The initial uptake of tricarbonyl(cycloheptatriene)molybdenum after the inhibitor (dimethylamino)trimethylsilane (100 Pa; a full layer wherever it stays) on bare Mo(110) versus amorphous Si3N4 with surface densities of 4.3 nm⁻² NH2 and 4.3 nm⁻² NH (precursor partial pressure 10 Pa) was studied in transition-state theory on rev-vdW-DF2//r²SCAN+rVV10 (no better than guessing on published processes) (remark: this method missed its lab check on sticking probabilities; first steps on ideal surfaces, not a film's selectivity; one patch of a glass that a learned potential made; the slab has a lower form; this approach missed its lab check on selectivity; uptake on Mo(110) is rough), where its log10 uptake rate on Mo(110) minus log10 uptake rate on Si3N4 at 150 °C equals 6.9, its log10 uptake rate on Mo(110) minus log10 uptake rate on Si3N4 at 250 °C equals 5.1 and its log10 uptake rate on Mo(110) minus log10 uptake rate on Si3N4 at 350 °C equals 3.9.
N on O's site in amorphous In-Zn oxide (In:Zn = 1:2) (at an O site originally bonded to Zn at 2.00 Å, In at 2.08 Å, Zn at 2.09 Å, In at 2.09 Å, Fermi level at the conduction band minimum, against ½N2 and ½O2) was studied in HISS (remark: a learned potential made the glass; not checked against measurements, and a related check on crystals missed; one site in one model; may include the glass's own relaxation), where its defect formation energy, q = +1 equals 5.31 eV and its defect formation energy, q = -1 equals 3.80 eV.